DFT results

Formula; Symmetry; Method; Remark; Result
SrFe₂F₆; C2/m; r2SCAN+U; -; "distance to the convex hull 41 meV/atom; ρ 3.91 g/cm³"
Ag₅Zn₂Ga₂; P1̄; r²SCAN; metallic, and in good metals electrons carry most of the heat; "bulk modulus divided by modulus of rigidity 7.64; speed of sound (longitudinal) 3.36 km s⁻¹; vt 1.12 km s⁻¹; mean sound speed 1.27 km s⁻¹; Debye temperature 149 K; minimum lattice thermal conductivity 0.48 W/(m·K)"
Sr₃InN₃; P6₃/m; r²SCAN; -; formation energy per atom -0.60 eV/atom
Ca3Au7Si4; C2/m; r²SCAN; -; "unscreened intraband plasma energy 3.89 eV; lowest of the three principal unscreened plasma energies 2.76 eV; ħω of the lowest plasmon 12.68 eV; solar absorptance at zero transmittance 44 %; visible light transmittance of a 10 nm film 24 %; hyperbolic window width 0.00 eV"